Task: estimate the r2SCANh result for monoclinic Sc₄GeO₈ [C2/m].
Answer: calculated band gap 4.92 eV

Task: estimate the WC result for trigonal Cs₃Nb₂BiO₉ [P-3m1].
Answer: calculated band gap 0.58 eV

Task: estimate the DFT (LDA) result for triclinic ZnInAlSeTe₃ [P1].
Answer: calculated band gap 1.09 eV

Task: estimate the HSE12s result for scheelite lutetium orthoniobate [I4₁/a] (+0.5% biaxial strain in the (001) plane).
Answer: calculated band gap 5.60 eV

Q: What does r2SCAN0+SOC give for ZnSn3O4 [Pmm2]?
A: The calculated band gap is 1.66 eV.

Task: estimate the optB88-vdW result for monoclinic iron thiochromite [C2/m] (-1.6% biaxial strain in the (001) plane).
Answer: calculated band gap 0.00 eV

Task: estimate the hybrid DFT (HSE06) result for monoclinic La₄GePTe₂ [P2/m].
Answer: calculated band gap 0.00 eV

Task: estimate the DFT (LDA) result for orthorhombic Li₅AuCu₄ [Cmmm].
Answer: calculated band gap 0.00 eV

Task: estimate the hybrid DFT (HSE06) result for hexagonal NiCu₂Sn₂ [P-6m2] (on the lattice of PdCu2Sn2).
Answer: calculated band gap 0.00 eV

Task: estimate the DFT (LDA) result for monoclinic MgSbS₂I [C2/m].
Answer: calculated band gap 1.33 eV

Q: What does hybrid DFT (HSE06) give for Ba2N2I [C2/c]?
A: The calculated band gap is 0.00 eV.

Q: What does hybrid DFT (HSE06) give for Tl3BiTe4 [I4/mmm]?
A: The calculated band gap is 0.00 eV.